formula  symmetry  functional  remark  mixing enthalpy with respect to P-6m2 Pd6InSb and P-6m2 Au6InSb [meV/atom]
Pd3Au3InSb  Pm, no. 6  LDA  doubtful: it includes the strain energy of another functional's geometry  -24.63
PdAu5InSb  Amm2  LDA  doubtful: it includes the strain energy of another functional's geometry  -13.22